First-principles data

Ru₇₂Si₁₈N₁₀ (amorphous), melt-quenched, static structure
functional: LDA + Kubo-Greenwood on PBEsol geometries
remark: the same calculation in r2SCAN missed its lab check on glasses; quenched so fast that a real film may be bonded otherwise; a learned potential made the glass
residual resistivity: 135 μΩ-cm

In3AlAs4 [P-43m], Rh on In's site, an ordered alloy, in the growth that favours it most, with chemical potentials relative to the elements of -1.31 eV for Rh and -0.5 eV for In
functional: r2SCAN+rVV10 with HSE06 band edges
remark: not checked against measurements
energy of formation for net charge +2 with the electron chemical potential at the VBM: 2.16 eV
energy of formation for net charge +1 with the electron chemical potential at the VBM: 2.29 eV
energy of formation for net charge 0 with the electron chemical potential at the VBM: 2.71 eV
energy of formation for net charge -1 with the electron chemical potential at the VBM: 3.66 eV
defect formation energy with EF halfway between the VBM and CBM: 2.71 eV

RuCp2 adsorbed on amorphous Si3N4 with 4.3 F and 4.3 NH per nm², molecularly adsorbed at 0.86 per nm²
functional: HSE06-D3//r2SCAN+rVV10
remark: not checked against measurements; one small patch, and a learned potential made the glass; the surface is metastable, as it has a lower form
binding energy to the surface (negative if bound): -0.75 eV

amorphous In-Ga mixed oxide with a molar In-to-Ga ratio of 1:1, In atom (neighbours O at 2.05, 2.06, 2.10, 2.27 and 2.30 Å; nearest metal Ga at 2.90 Å; 3.81 Å from the defect) at an O vacancy (charge +1; the missing O was bonded to 1 In and 2 Ga; nearest metals Ga at 1.6 Å, In at 2.1 Å, Ga at 2.8 Å, In at 3.4 Å and Ga at 3.5 Å)
functional: HSE06 on r2SCAN geometries
remark: not checked against measurements; a learned potential made the glass; this method's Ga and In couplings were 30 to 70% too small in two measured radicals; the isotropic part lacks core polarization
¹¹⁵In Fermi contact hyperfine coupling: 96.0 MHz
smallest-magnitude principal value of the ¹¹⁵In hyperfine tensor: 94.0 MHz
middle eigenvalue of the In-115 hyperfine matrix (ordered by magnitude): 94.0 MHz
principal ¹¹⁵In hyperfine coupling constant of greatest magnitude: 100 MHz

amorphous In-Ga mixed oxide with a molar In-to-Ga ratio of 1:2, H atom (neighbours Ga at 1.58 Å (which has 4 O); nearest O at 2.54 and 2.54 Å) at an O vacancy holding two H (charge 0; as two H on metals; the missing O was bonded to 2 In and 1 Ga; nearest metals Ga at 1.9 Å, Ga at 2.7 Å, In at 2.9 Å, Ga at 3.2 Å and In at 3.3 Å)
functional: r2SCAN meta-GGA
remark: such values missed their lab check, which had only other elements; a learned potential made the glass
nuclear quadrupole coupling constant C_Q of ²H: 0.079 MHz
EFG asymmetry parameter η: 0.02

hydroxylated anatase TiO2(001), with 4.7 terminal OH per nm², reaction O-H* + Ti(C5Me5)(OMe)3 → O-Ti(OMe)3* + C5Me5H (first ligand exchange), 1.28 nm² cell
functional: transition-state theory on r2SCAN+rVV10
remark: this method missed its lab check on barriers; a barrierless path may exist; a lower path may exist
log₁₀ of the first-order rate constant for reaction from the adsorbed state, in s⁻¹, at 100 °C: -4.5
log₁₀ of the first-order rate constant for reaction from the adsorbed state, in s⁻¹, at 200 °C: -0.8
log₁₀ of the first-order rate constant for reaction from the adsorbed state, in s⁻¹, at 300 °C: 1.6
log₁₀ of the first-order rate constant for reaction from the adsorbed state, in s⁻¹, at 400 °C: 3.3

zinc-blende GaP [F-43m], Cd on Ga's site next to Zn on Ga's site, charge -1, spin 1/2, about Cs symmetry, nucleus: P with 3 Ga at 2.34 to 2.36 Å and 1 Zn at 2.39 Å, 3.69 Å from the atom with the most spin
functional: PBEsol on HSE06 geometries
remark: the isotropic part lacks core polarization; in a test radical the isotropic part was over 25% off the all-electron value
isotropic ³¹P hyperfine coupling constant: 67.5 MHz
b(³¹P) (A∥ = a + 2b): 36.0 MHz

aqueous [Ag(SO4)2]³⁻, linear, singlet, ligand bound by 2 sulfuryl O; ligand, in any protonation state: sulfate
functional: ωB97M-V/SMD//B3LYP-D4 with no outer waters
HOMO energy: -9.050 eV
lowest unoccupied molecular orbital (LUMO) energy (state may be diffuse): 0.764 eV
continuum solvation energy: -1606.2 kJ mol⁻¹
molecular dipole moment referenced to the center of mass: 9.45 D

gaseous TeMe(NEt2)⁺, doublet, cation of: (diethylamido)(methyl)tellurium
functional: ωB97X-D3(BJ)
remark: the ion is at best metastable
Hirshfeld charge of the tellurium atom: 0.52 e
Hirshfeld (stockholder) charge of the coordinated methyl group: 0.11 e
Hirshfeld partial charge on the diethylamino group: 0.37 e
spin population (Hirshfeld) of the tellurium atom: 0.47
Hirshfeld spin population on the methyl ligand: 0.03
net Hirshfeld spin of the N(C2H5)2 fragment: 0.50

Ge DB with Ge_2O backbonding near the SiO₂/Ge(001) interface, 0.6 Å from interface 1 on the Ge side
functional: HSE06 hybrid DFT
remark: one site in one model
total spin magnetisation in charge state +1: 0.00 μ_B
Ge–O bond length, the shortest bond of the Ge atom, in charge state +1: 1.794 Å
partial charge of the germanium atom from intrinsic atomic orbitals, charge state +1: 0.84 e

beta-Ga₂O₃, Au_Ga defect, Ga site in a shell of 6 O, mean radius 2.00 Å, charge states -1 and -2 with net moments of 1 μB and 0 μB respectively
functional: HSE06 + one-dimensional multiphonon theory
remark: it has rearranged away from the named sites; a lower electronic state was found; one vibration describes it poorly; such values missed their lab check badly, and real capture can be far faster
direct nonradiative multiphonon electron capture cross section at T = 300 K, initial charge state -1: 1.9e-24 cm²
direct nonradiative multiphonon electron capture cross section at T = 450 K, initial charge state -1: 5.8e-22 cm²
electron trapping coefficient at 300 K via direct multiphonon emission, trap charge state -1 prior to capture: 4.2e-17 cm³/s

a-HfO₂, initially bare, after adding HCl at 0.8 nm⁻², recoil ejection of Cl from the surface, 6.135 eV Cl recoil perpendicular to and away from the surface, outermost site, 1 Cl–Hf surface bond, cell area 1.19 nm², 0 K, one run
functional: r2SCAN molecular dynamics
remark: a learned potential made the glass
kinetic energy of the chlorine atom's motion normal to the surface at 10.3 fs into the trajectory: 5.23 eV
kinetic energy of the chlorine atom's motion normal to the surface at 19.3 fs into the trajectory: 4.26 eV
kinetic energy of the chlorine atom's motion normal to the surface at 29.8 fs into the trajectory: 3.43 eV
kinetic energy of the chlorine atom's motion normal to the surface at 41.8 fs into the trajectory: 2.79 eV
kinetic energy of the chlorine atom's motion normal to the surface at 55.3 fs into the trajectory: 2.31 eV
kinetic energy of the chlorine atom's motion normal to the surface at 70.3 fs into the trajectory: 1.96 eV